Simulation summary

crystal; space group; functional; density of states N(E) averaged over approximately E_F ± 0.2 eV [states/eV per atom]
Ti3Mo3CN2; No. 157; HSE06 hybrid DFT; 0.306